First-principles data

According to G0W0@r²SCAN, Ti2AlC MAX phase has a lifetime of electrons at 2 eV by G0W0 of 6.6 fs, an inelastic mean free path of electrons at 2 eV by G0W0 of 1.7 nm, an inelastic mean free path of electrons at 5 eV by G0W0 of 0.5 nm, a lifetime of holes at 2 eV by G0W0 of 6.3 fs and an inelastic mean free path of holes at 2 eV by G0W0 of 2.7 nm.
According to G0W0@r²SCAN, ScMo in Pm-3m has a lifetime of electrons at 2 eV by G0W0 of 5.13 fs, an inelastic mean free path of electrons at 2 eV by G0W0 of 2.2 nm, an inelastic mean free path of electrons at 5 eV by G0W0 of 0.5 nm, a lifetime of holes at 2 eV by G0W0 of 2.1 fs and an inelastic mean free path of holes at 2 eV by G0W0 of 0.6 nm.